Formula & Space group & System & Functional & Remark & Result \\
\hline
α-Al2O3 & R-3c & Co on Al's site, charge +1, spin 1/2, about C3 symmetry, nucleus: O with 4 Al at 1.84 to 1.98 Å, 3.52 Å from the atom with the most spin, mean of 3 alike & DD-PBE0 on HSE06 geometries & - & ¹⁷O isotropic hyperfine coupling constant -0.56 MHz; anisotropic part b of the ¹⁷O hyperfine interaction (A∥ = a$_{iso}$ + 2b) -0.38 MHz; C$_Q$(¹⁷O) 2.38 MHz; Voronoi spin population of the atom 0.001 electrons \\
baddeleyite-type hafnium dioxide & - & In–Li complex (In$_{\mathrm{Hf}}$–Li$_{\mathrm{i}}$), charge -1, spin 1/2, about C1 symmetry, nucleus: O with 4 Hf at 2.12 to 2.28 Å, 2.14 Å from the atom with the most spin & r2SCAN on HSE06 geometries & this charge is never the stable one; in a test radical the isotropic part was over 25% off the all-electron value & ¹⁷O isotropic hyperfine coupling constant -6.08 MHz; anisotropic part b of the ¹⁷O hyperfine interaction (A∥ = a$_{iso}$ + 2b) -6.61 MHz \\
m-zirconium oxide & - & Li dopant on a Zr site (Li$_{\mathrm{Zr}}$), charge -2, spin 1/2, about C1 symmetry, nucleus: O with 3 Zr at 2.03 to 2.18 Å, 2.85 Å from the atom with the most spin & HSE06 & this charge is never the stable one & ¹⁷O isotropic hyperfine coupling constant -5.71 MHz; anisotropic part b of the ¹⁷O hyperfine interaction (A∥ = a$_{iso}$ + 2b) -5.51 MHz; C$_Q$(¹⁷O) -0.93 MHz; asymmetry of the EFG tensor 0.46; Voronoi spin population of the atom 0.030 electrons; s-orbital spin population in the atom's PAW sphere 0.001 electrons \\
HfZrO4 & Pc & Mg on Hf's site next to N on O's site, polar orthorhombic phase, Hf and Zr in alternate (001) planes, charge +2, spin 1/2, on the O site with 2 Hf and 1 Zr at a mean 2.11 Å, about C1 symmetry, nucleus: O with 1 N at 1.34 Å, 1 Mg at 2.09 Å, 1 Zr at 2.39 Å and 1 Hf at 2.89 Å, 1.34 Å from the atom with the most spin & PBEsol on HSE06 geometries & - & ¹⁷O isotropic hyperfine coupling constant -9.80 MHz; anisotropic part b of the ¹⁷O hyperfine interaction (A∥ = a$_{iso}$ + 2b) -35.1 MHz; C$_Q$(¹⁷O) -11.4 MHz; Voronoi spin population of the atom 0.204 electrons \\
α-quartz germanium oxide & #152 & Hf–vacancy complex (Hf$_{\mathrm{Ge}}$–Vac$_{\mathrm{Ge}}$), charge -1, spin 1/2, about C1 symmetry, nucleus: O with 1 Ge at 1.70 Å and 1 Hf at 2.10 Å, part of the defect, 2.51 Å from the atom with the most spin & DD-PBE0 on HSE06 geometries & - & ¹⁷O isotropic hyperfine coupling constant -8.66 MHz; anisotropic part b of the ¹⁷O hyperfine interaction (A∥ = a$_{iso}$ + 2b) -3.83 MHz; C$_Q$(¹⁷O) -6.96 MHz; Voronoi spin population of the atom 0.021 electrons \\
α-quartz silicon(IV) oxide & #154 & S–vacancy complex (S$_{\mathrm{O}}$–Vac$_{\mathrm{Si}}$), charge -1, spin 1/2, about C1 symmetry, nucleus: O with 2 Si at 1.61 to 1.80 Å, part of the defect, 2.74 Å from the atom with the most spin & PBEsol on HSE06 geometries & this charge is never the stable one & ¹⁷O isotropic hyperfine coupling constant 1.99 MHz; anisotropic part b of the ¹⁷O hyperfine interaction (A∥ = a$_{iso}$ + 2b) -0.85 MHz; C$_Q$(¹⁷O) -6.30 MHz; Voronoi spin population of the atom 0.003 electrons \\